{"formula": "AcAu5", "sg": "P6/mmm", "xc": "r²SCAN", "total magnetic moment per atom [μB/atom]": 0.00}
{"formula": "Bi4InS7", "sg": "Cm", "xc": "r2SCAN+rVV10", "ρ [g/cm^3]": 6.58, "energy relative to competing phases [meV per atom]": 76, "cohesive energy per atom [eV atom⁻¹]": 3.30, "total DOS at the Fermi energy [per eV per atom]": 0.38}
{"formula": "ZnInAl2As3Se", "sg": "Pmm2", "xc": "HSE", "total magnetic moment per atom [μB/atom]": 0.00}
{"formula": "CdBe4Te5", "sg": "I-4", "case": "temperature: 300", "xc": "r2SCAN+rVV10", "largest principal value of the r2SCAN BTE lattice thermal conductivity tensor at 300 K [W/mK]": 11.74, "r2SCAN-BTE orientationally averaged lattice thermal conductivity at 300 K in the isotopically pure limit [W/mK]": 12.45, "4ph scattering rate Γ_4ph normalised by the total rate for heat-carrying modes at 300 K (BTE with r2SCAN force constants) [%]": 6.9, "MFP below which phonons contribute 50% of κ_lat at 300 K (r²SCAN, BTE) [nm]": 185.5, "κ_lat along the a axis at 300 K from the phonon Boltzmann equation in r2SCAN [W/mK]": 11.74, "lattice contribution to the thermal conductivity along b at 300 K (Boltzmann transport, r2SCAN meta-GGA) [W/mK]": 11.74}
{"formula": "BaW6Br3Cl11", "sg": "P1", "xc": "r²SCAN", "atomic volume [A^3/atom]": 29.9}
{"formula": "BiInS2", "sg": "R-3m", "xc": "HSE06 with spin-orbit coupling", "SOC-included electronic gap at the HSE06 level [eV]": 0.28, "HSE06 topological band gap [eV]": 0.28}
{"formula": "LiTlGaSbO6", "sg": "R3", "xc": "r2SCAN+rVV10", "K0 [GPa]": 164}
{"formula": "TiPt5Cd2", "sg": "P4/mmm", "xc": "r²SCAN", "ρ [g/cm^3]": 16.18, "energy relative to competing phases [meV per atom]": 15, "cohesive energy per atom [eV atom⁻¹]": 5.03, "total DOS at the Fermi energy [per eV per atom]": 0.27}
{"formula": "KBeAs", "sg": "P6_3/mmc", "xc": "r2SCAN+rVV10", "total magnetic moment per atom [μB/atom]": 0.00}
{"formula": "TlSbTe2", "sg": "R-3m", "xc": "r2SCAN+rVV10", "ρ [g/cm^3]": 7.22, "energy relative to competing phases [meV per atom]": -27, "cohesive energy per atom [eV atom⁻¹]": 2.76, "measured": "density 7.26 g/cm³"}
{"formula": "LaAu3In2", "sg": "P6_3/mmc", "xc": "r2SCAN, for the best-conducting or the mean polarisation", "remark": "above a zero of ε1 at 0.70 eV that is too damped to count", "lowest plasmon excitation energy (polarization-averaged or polarized along the best-conducting direction) [eV]": 11.46}
{"formula": "MgSb2Se4", "sg": "Pnma", "case": "(001) surface plane", "xc": "r²SCAN", "specific surface energy [J m⁻²]": 0.20}
{"formula": "GeSiP2H2", "sg": "Cm", "xc": "r²SCAN", "formation energy per atom [eV atom⁻¹]": -0.05}
{"formula": "Cs16NaLi7Ta8O32", "sg": "P1", "xc": "r2SCANh", "total magnetic moment per atom [μB/atom]": 0.00}
{"formula": "Sc3TiN4", "sg": "Cmmm", "xc": "r²SCAN", "atomic volume [A^3/atom]": 10.8}
{"formula": "CuBe2BS4", "sg": "I-42m", "xc": "r2SCAN+rVV10", "ρ [g/cm^3]": 3.23, "energy relative to competing phases [meV per atom]": 1, "cohesive energy per atom [eV atom⁻¹]": 4.65}
{"formula": "ordered Mg0.4Cd0.6Se", "sg": "I-4m2", "xc": "r2SCAN+rVV10", "formation energy per atom [eV atom⁻¹]": -1.02}
{"formula": "HgAs2", "sg": "Pna21", "case": "temperature: 300, mass of: Hg, mass: 112.4", "xc": "Boltzmann equation in r2SCAN, with Hg's mass set to 112.4", "directionally averaged κL at 300 K from the r2SCAN phonon BTE with one element's mass altered [W/mK]": 1.00, "largest principal value of the r2SCAN BTE lattice thermal conductivity tensor at 300 K with the mass of one element artificially altered [W/mK]": 1.11, "lattice thermal conductivity along the least conductive direction at 300 K (BTE, r2SCAN, one element's atomic mass modified) [W/mK]": 0.76, "κL,max/κL,min at 300 K (r²SCAN, BTE, mass of one element modified)": 1.46, "isotopically pure average lattice thermal conductivity at 300 K (r2SCAN, BTE, one element's mass changed) [W/mK]": 1.00, "average phonon linewidth-to-frequency ratio at 300 K from the r2SCAN Boltzmann transport equation with the mass of one element modified [%]": 3.80}
{"formula": "HgTaO3", "sg": "P-4c2", "xc": "Boltzmann equation in r2SCAN", "fraction of the phonon thermal conductivity carried by interband tunneling at 300 K (r2SCAN BTE) [%]": 38.10, "r2SCAN average phonon linewidth-to-frequency ratio at 300 K [%]": 2.1}
{"formula": "CuBe", "sg": "P4/nmm", "xc": "GGA-PBEsol", "shear modulus [GPa]": 68, "tensile modulus [GPa]": 178}
{"formula": "Si2C5", "sg": "Pna21", "xc": "r²SCAN", "static εr": 21.0}
{"formula": "Nb3N4", "sg": "Pm-3m", "xc": "r²SCAN", "total magnetic moment per atom [μB/atom]": 0.00}
{"formula": "Te3Se3", "sg": "R-3", "case": "(01-12) surface plane", "xc": "r2SCAN+rVV10", "ionization potential (IP) [eV]": 5.26}
{"formula": "Cu12ZnAl2GeS16", "sg": "I-42m", "xc": "r²SCAN", "smallest eigenvalue of the plasma frequency tensor [eV]": 2.89, "ratio of the second-largest to the largest principal plasma energy": 0.97, "solar absorptance αs (flat surface) [%]": 52, "visible light transmittance of a film 200 nm thick [%]": 14, "plasmonic FOM (−Re ε/Im ε) at 555 nm": 0.00, "reflectance at 555 nm [%]": 7}